Computed values

r²SCAN + SOC run on cubic Sc2O3 in Ia-3, electrons finished: Seebeck coefficient S at T = 900 K and doping concentration 1e+18 cm⁻³ = -654 μV/K, Seebeck coefficient S at T = 900 K and doping concentration 1e+19 cm⁻³ = -456 μV/K, Seebeck coefficient S at T = 900 K and doping concentration 1e+20 cm⁻³ = -262 μV/K, Seebeck coefficient S at T = 900 K and doping concentration 1e+21 cm⁻³ = -94 μV/K
HSE06 + SOC run on CsAgCl2 in P4/nmm, holes finished: Seebeck coefficient S at T = 900 K and doping concentration 1e+18 cm⁻³ = 762 μV/K, Seebeck coefficient S at T = 900 K and doping concentration 1e+19 cm⁻³ = 564 μV/K, Seebeck coefficient S at T = 900 K and doping concentration 1e+20 cm⁻³ = 365 μV/K, Seebeck coefficient S at T = 900 K and doping concentration 1e+21 cm⁻³ = 167 μV/K
HSE06 + SOC run on lead gold iodide (Pb₂AuI₇) in P-1, hole transport finished: Seebeck coefficient S at T = 900 K and doping concentration 1e+18 cm⁻³ = 644 μV/K, Seebeck coefficient S at T = 900 K and doping concentration 1e+19 cm⁻³ = 548 μV/K, Seebeck coefficient S at T = 900 K and doping concentration 1e+20 cm⁻³ = 352 μV/K, Seebeck coefficient S at T = 900 K and doping concentration 1e+21 cm⁻³ = 162 μV/K
HSE06 + SOC run on monoclinic ZnAs₂, conduction electrons finished: Seebeck coefficient S at T = 900 K and doping concentration 1e+18 cm⁻³ = -506 μV/K, Seebeck coefficient S at T = 900 K and doping concentration 1e+19 cm⁻³ = -340 μV/K, Seebeck coefficient S at T = 900 K and doping concentration 1e+20 cm⁻³ = -202 μV/K, Seebeck coefficient S at T = 900 K and doping concentration 1e+21 cm⁻³ = -93 μV/K
HSE06 + SOC run on YbPo in Fm-3m, electrons finished: Seebeck coefficient S at T = 900 K and doping concentration 1e+19 cm⁻³ = -319 μV/K, Seebeck coefficient S at T = 900 K and doping concentration 1e+20 cm⁻³ = -202 μV/K, Seebeck coefficient S at T = 900 K and doping concentration 1e+21 cm⁻³ = -68 μV/K
r²SCAN + SOC run on ilmenite-type CuVO₃ in R-3, conduction electrons (remark: The undoped crystal's own electrons and holes change the coefficient by 10 μV/K or more up to 10¹⁹ per cm³ at 600 K and up to 10²⁰ at 900 K, and the second set's often at heavier doping and lower temperature too. Those values hang on the gap, and on giving electrons and holes the same relaxation time. r2SCAN usually makes a gap too narrow. HSE06 gives these bands a gap of 1.43 eV) finished: Seebeck coefficient S at T = 900 K and doping concentration 1e+18 cm⁻³ = -110 μV/K, Seebeck coefficient S at T = 900 K and doping concentration 1e+19 cm⁻³ = -142 μV/K, Seebeck coefficient S at T = 900 K and doping concentration 1e+20 cm⁻³ = -330 μV/K, Seebeck coefficient S at T = 900 K and doping concentration 1e+21 cm⁻³ = -280 μV/K
HSE06 + SOC run on YBO₂Se in Cmc2₁, conduction electrons finished: Seebeck coefficient S at T = 900 K and doping concentration 1e+18 cm⁻³ = -730 μV/K, Seebeck coefficient S at T = 900 K and doping concentration 1e+19 cm⁻³ = -532 μV/K, Seebeck coefficient S at T = 900 K and doping concentration 1e+20 cm⁻³ = -335 μV/K, Seebeck coefficient S at T = 900 K and doping concentration 1e+21 cm⁻³ = -151 μV/K
HSE06 + SOC run on calcium tin oxide (Ca₆SnO₈) in Fm-3m, conduction electrons finished: Seebeck coefficient S at T = 900 K and doping concentration 1e+18 cm⁻³ = -522 μV/K, Seebeck coefficient S at T = 900 K and doping concentration 1e+19 cm⁻³ = -326 μV/K, Seebeck coefficient S at T = 900 K and doping concentration 1e+20 cm⁻³ = -146 μV/K
HSE06 + SOC run on barium hafnium sulfide (Ba₅Hf₄S₁₃) in I4/mmm, conduction electrons finished: Seebeck coefficient S at T = 900 K and doping concentration 1e+18 cm⁻³ = -532 μV/K, Seebeck coefficient S at T = 900 K and doping concentration 1e+19 cm⁻³ = -335 μV/K, Seebeck coefficient S at T = 900 K and doping concentration 1e+20 cm⁻³ = -152 μV/K
r²SCAN + SOC run on Ca-Rh-In compound CaRhIn₄ in Pmma, conduction electrons (remark: The undoped crystal's own electrons and holes change the coefficient by 10 μV/K or more up to 10²¹ per cm³ at 300 K, up to 10²¹ at 600 K and up to 10²¹ at 900 K, and the second set's often at heavier doping and lower temperature too. Those values, of which some even have their sign reversed, hang on the overlap, and on giving electrons and holes the same relaxation time. HSE06 gives these bands no gap) finished: Seebeck coefficient S at T = 900 K and doping concentration 1e+18 cm⁻³ = 3 μV/K, Seebeck coefficient S at T = 900 K and doping concentration 1e+19 cm⁻³ = 3 μV/K, Seebeck coefficient S at T = 900 K and doping concentration 1e+20 cm⁻³ = 3 μV/K, Seebeck coefficient S at T = 900 K and doping concentration 1e+21 cm⁻³ = 5 μV/K
HSE06 + SOC run on Ca(OH)₂ in P2₁/c, hole transport finished: Seebeck coefficient S at T = 900 K and doping concentration 1e+18 cm⁻³ = 836 μV/K, Seebeck coefficient S at T = 900 K and doping concentration 1e+19 cm⁻³ = 637 μV/K, Seebeck coefficient S at T = 900 K and doping concentration 1e+20 cm⁻³ = 439 μV/K, Seebeck coefficient S at T = 900 K and doping concentration 1e+21 cm⁻³ = 242 μV/K
r²SCAN + SOC run on HgCdTeS in R3m, hole transport (remark: The undoped crystal's own electrons and holes change the coefficient by 10 μV/K or more up to 10¹⁹ per cm³ at 300 K, up to 10¹⁹ at 600 K and up to 10²⁰ at 900 K, and the second set's often at heavier doping and lower temperature too. Those values, of which some even have their sign reversed, hang on the gap, and on giving electrons and holes the same relaxation time. r2SCAN can close a real gap. HSE06 gives these bands a gap of 0.04 eV) finished: Seebeck coefficient S at T = 900 K and doping concentration 1e+18 cm⁻³ = -17 μV/K, Seebeck coefficient S at T = 900 K and doping concentration 1e+19 cm⁻³ = 13 μV/K, Seebeck coefficient S at T = 900 K and doping concentration 1e+20 cm⁻³ = 127 μV/K, Seebeck coefficient S at T = 900 K and doping concentration 1e+21 cm⁻³ = 70 μV/K
r²SCAN + SOC run on SrGa₂O(BO₃)₂ in R32, conduction electrons finished: Seebeck coefficient S at T = 900 K and doping concentration 1e+18 cm⁻³ = -560 μV/K, Seebeck coefficient S at T = 900 K and doping concentration 1e+19 cm⁻³ = -364 μV/K, Seebeck coefficient S at T = 900 K and doping concentration 1e+20 cm⁻³ = -177 μV/K
r²SCAN + SOC run on C15b MgCu₄Sn, hole transport (remark: The undoped crystal's own electrons and holes change the coefficient by 10 μV/K or more up to 10²¹ per cm³ at 300 K, up to 10²¹ at 600 K and up to 10²¹ at 900 K, and the second set's often at heavier doping and lower temperature too. Those values hang on the overlap, and on giving electrons and holes the same relaxation time. r2SCAN can close a real gap. HSE06 gives these bands no gap) finished: Seebeck coefficient S at T = 900 K and doping concentration 1e+18 cm⁻³ = 17 μV/K, Seebeck coefficient S at T = 900 K and doping concentration 1e+19 cm⁻³ = 17 μV/K, Seebeck coefficient S at T = 900 K and doping concentration 1e+20 cm⁻³ = 18 μV/K, Seebeck coefficient S at T = 900 K and doping concentration 1e+21 cm⁻³ = 23 μV/K
r²SCAN + SOC run on CaMg2N2 in P-3m1, holes finished: Seebeck coefficient S at T = 900 K and doping concentration 1e+18 cm⁻³ = 812 μV/K, Seebeck coefficient S at T = 900 K and doping concentration 1e+19 cm⁻³ = 613 μV/K, Seebeck coefficient S at T = 900 K and doping concentration 1e+20 cm⁻³ = 416 μV/K, Seebeck coefficient S at T = 900 K and doping concentration 1e+21 cm⁻³ = 229 μV/K
r²SCAN + SOC run on Hg(NO₃)I in Pnma, conduction electrons finished: Seebeck coefficient S at T = 900 K and doping concentration 1e+18 cm⁻³ = -710 μV/K, Seebeck coefficient S at T = 900 K and doping concentration 1e+19 cm⁻³ = -512 μV/K, Seebeck coefficient S at T = 900 K and doping concentration 1e+20 cm⁻³ = -314 μV/K, Seebeck coefficient S at T = 900 K and doping concentration 1e+21 cm⁻³ = -124 μV/K